Calculated properties

crystal  symmetry  case  functional  remark  result
CaFeTeO6  #163  -  r2SCAN+U  Force constants that were fitted to randomly displaced supercells do give a clearly imaginary mode, which these waves may have missed  root-mean-square displacement of calcium along the c axis at 298 K 0.079 Å; u_rms of Ca perpendicular to c at 298 K 0.092 Å; root-mean-square displacement of iron along the c axis at 298 K 0.085 Å; u_rms of Fe perpendicular to c at 298 K 0.065 Å; root-mean-square displacement of tellurium along the c axis at 298 K 0.078 Å; u_rms of Te perpendicular to c at 298 K 0.061 Å
Ba2SrTeO6  #12  at T = 300 K  DFT-r2SCAN  -  frequency at which the normalised accumulated lattice thermal conductivity reaches 50% 105 cm-1; frequency at which the normalised accumulated lattice thermal conductivity reaches 90% 414 cm-1
Rb2CuCr4O14·2H2O  #2  -  DFT-r2SCAN  -  specific heat at constant volume at 298 K 0.639 kJ/(kg K)
Ca3ZnON2  #123  -  DFT-r2SCAN  -  average volume per atom 15.3 Å3/atom
Ca2Sn3O8  #186  -  DFT-r2SCAN  -  root-mean-square displacement of Ca along one axis at 298 K 0.087 Å; root-mean-square displacement of Sn along one axis at 298 K 0.072 Å; root-mean-square displacement of O along one axis at 298 K 0.088 Å
PtSe4  P21/c  -  r2SCAN+rVV10  without LO-TO splitting  ω_max(Γ) 261 cm-1
MgCdS2  P-4m2  holes  r2SCAN + spin-orbit coupling  -  S (300 K, doping 1e+18 cm⁻³) 602 μV/K; S (300 K, doping 1e+19 cm⁻³) 406 μV/K; S (300 K, doping 1e+20 cm⁻³) 224 μV/K; S (300 K, doping 1e+21 cm⁻³) 95 μV/K
B2SeS2  #109  -  DFT-r2SCAN  -  Raman shift of the strongest line 414 cm-1; integrated intensity of the strongest Raman line as a percentage of the total 34; scattering efficiency of the most intense Raman band 600 ×10⁻⁹ per cm per sr; Raman efficiency (total) 1800 ×10⁻⁹ per cm per sr; directionally averaged high-frequency permittivity 6.17